Crystal	Case	Functional	Remark	Gain of s electrons in the atom's sphere (relative to the same atom without the defect)
a-GaZnO (Ga:Zn = 1:1)	Ga atom (with a share of the trapped electrons; neighbours O at 1.84, 1.97 and 2.02 Å; nearest metal Zn at 2.33 Å; 2.67 Å from the defect) at interstitial H (charge -1; as a hydroxyl; nearest metals Zn at 2.4 Å, Zn at 2.4 Å, Zn at 2.5 Å, Zn at 2.6 Å and Ga at 2.7 Å)	DFT-r2SCAN	a learned potential made the glass; metals trap two of the electrons; includes a lasting rearrangement of the glass	0.17
a-GaZnO (Ga:Zn = 5:1)	Ga atom (with a share of the trapped electrons; neighbours O at 1.87, 1.87 and 1.91 Å; nearest metal Ga at 2.41 Å; 1.45 Å from the defect) at an O vacancy (charge 0; the missing O was bonded to 2 Ga and 1 Zn; nearest metals Ga at 1.4 Å, Ga at 1.6 Å, Zn at 2.3 Å, Ga at 2.8 Å and Ga at 3.2 Å)	DFT-r2SCAN	a learned potential made the glass	0.08
a-GaZnO (Ga:Zn = 1:5)	Zn atom (with a share of the trapped electrons; neighbours O at 1.92, 1.94 and 2.01 Å; nearest metal Zn at 2.47 Å; 4.43 Å from the defect) at interstitial H (charge -1; as a hydroxyl; nearest metals Ga at 2.2 Å, Ga at 2.5 Å, Zn at 2.6 Å, Zn at 2.6 Å and Zn at 2.9 Å)	DFT-r2SCAN	a learned potential made the glass; it may ionize in a larger cell; metals trap two of the electrons, and in HSE06 such forms are almost never as stable as charge +1	0.06
amorphous In-Ga-Zn-O (In:Ga:Zn = 3:2:1)	In atom (with a share of the trapped electrons; neighbours O at 2.18, 2.18, 2.18 and 2.31 Å; nearest metal In at 2.84 Å; 3.67 Å from the defect) at an O vacancy holding one H (charge -1; as H on metal; the missing O was bonded to 1 In, 1 Ga and 1 Zn; nearest metals Zn at 1.9 Å, Ga at 1.9 Å, In at 2.2 Å, Ga at 3.2 Å and In at 3.7 Å)	DFT-r2SCAN	a learned potential made the glass; metals trap two of the electrons, and in HSE06 such forms are almost never as stable as charge +1	0.13
amorphous In-Ga-Zn-O (In:Ga:Zn = 1:1:4)	In atom (with a share of the trapped electrons; neighbours O at 2.07, 2.11 and 2.19 Å; nearest metal In at 2.75 Å; 4.09 Å from the defect) at interstitial H (charge -1; as a hydroxyl; nearest metals Zn at 2.5 Å, In at 2.6 Å, Zn at 2.9 Å, In at 2.9 Å and Zn at 3.4 Å)	DFT-r2SCAN	a learned potential made the glass; metals trap two of the electrons, and in HSE06 such forms are almost never as stable as charge +1; includes a lasting rearrangement of the glass	0.12